First-principles data

| crystal | case | theory | remark | nuclear quadrupole coupling constant C_Q of ⁷¹Ga [MHz] |
|---|---|---|---|---|
| non-crystalline InGaZnO4 | Ga atom (bonded to 4 O at 1.84 to 1.90 Å) (the lower in coupling of 2 such), quenched sample no. 3, free of defects | HSE06 on r2SCAN geometries | such values missed their lab check; a learned potential made the glass; the sign means little, as η is near 1 | 6.7 |
| non-crystalline Ga2O3 | Ga atom (bonded to 5 O; 3.76 Å from the defect) at interstitial H (charge -1; as H on metal; nearest metals Ga at 1.6 Å, Ga at 2.5 Å, Ga at 2.6 Å, Ga at 2.8 Å and Ga at 3.7 Å) | HSE06 on r2SCAN geometries | such values missed their lab check; a learned potential made the glass; usually not the lowest form at this charge; includes a lasting rearrangement of the glass | 8.6 |
| amorphous In-Ga-Zn-O (In:Ga:Zn = 1:4:1) | Ga atom (bonded to 5 O at 1.89 to 2.04 Å), quenched sample no. 2, free of defects | HSE06 on r2SCAN geometries | such values missed their lab check; a learned potential made the glass | -10.8 |